r2SCAN, for one domain at 0 K predicts that SrMg2Se3 (Cmc21) has an absolute value of the piezoelectric charge constant d_33 along the c axis of 45.1 pC/N.

r2SCAN+rVV10 gives B2 La1 Os2 (Fddd, no. 70) a mean atomic volume of 15.3 Å3/atom.

DFT-PBEsol predicts that Al1 Cu2 Sc1 (Fm-3m, no. 225) has an electrical resistivity at 300 K of 14.1 μΩ-cm.

Boltzmann equation in PET-MAD, on a structure that the potential relaxed and DFT didn't predicts that Fe1 P1 Se1 (P21212, no. 18) (temperature: 300) has a Tr(κ_L)/3 at 300 K (BTE, ML interatomic potential) of 23.55 W/mK, a maximum directional lattice thermal conductivity κ_lat at T = 300 K (BTE with MLIP force constants) of 26.01 W/mK, a lowest directional lattice thermal conductivity at 300 K from the Boltzmann transport equation with a machine-learning interatomic potential of 19.74 W/mK, a highest-to-lowest directional ratio of lattice thermal conductivity κ_l at 300 K obtained by solving the BTE with a machine learning potential (MLP) of 1.32, an orientation-averaged phonon thermal conductivity at 300 K excluding phonon-isotope scattering (BTE with MLIP force constants) of 25.48 W/mK and a phonon ⟨Γ/ω⟩ at 300 K (MLIP, BTE) of 0.3 %.

DFT (r2SCAN) predicts that B1 In3 O6 (P63/m, no. 176) has a ρ_calc of 5.84 g/cc and a cohesive energy E_c of 5.01 eV atom⁻¹.

r2SCAN+rVV10 gives Br3 Ge1 Li1 (Pnma, no. 62) an E_compound − E_competing phases of 3 meV atom⁻¹.

r2SCAN+rVV10 gives Bi2 La1 Y1 (R-3m, no. 166) a magnetic moment of 0.00 μ_B/atom.

r2SCAN+rVV10 predicts that Cd1 Cs1 Po3 Sc1 (Cmcm, no. 63) has a formation energy of -0.94 eV atom⁻¹.

DFT-PBEsol predicts that Ir1 Pd1 Sc2 (Fm-3m, no. 225) has a ρ_calc of 9.62 g/cc and an electronic DOS g(E_F) of 0.49 per eV per atom.

hybrid DFT (HSE06) gives Ag1 Br2 Li1 (R-3m, no. 166) a calculated band gap E_g of 3.63 eV.

DFT (r2SCAN) gives Lu1 S2 Sc1 (P4/mmm, no. 123) a formation energy of -2.08 eV atom⁻¹.

DFT (r2SCAN) gives Fe6CN2 (C2/m) a maximum local magnetic moment of 2.53 μ_B, a μ_0M_s of 0.68 T, a spin polarization ratio at the Fermi energy (absolute value) of 7 % and an energy of the lowest non-ferromagnetic order relative to the ferromagnetic state of -42 meV per magnetic atom.

derived from G0W0@r2SCAN predicts that La2 O4 S1 Ti1 (Imm2, no. 44) has a quasi-particle gap from single-shot GW of 4.67 eV.

DFT (r2SCAN) gives TiZnSi (P4/nmm) a formation energy of -0.42 eV atom⁻¹.

r2SCAN+D4 predicts that BiI3 (bismuth(III) iodide) (Cmcm, no. 63) has an effective mass of electrons of 0.95 m_0.

DFT (r2SCAN) gives Ca2NH (dicalcium nitride hydride) (R-3m, no. 166) a calculated band gap E_g of 2.34 eV.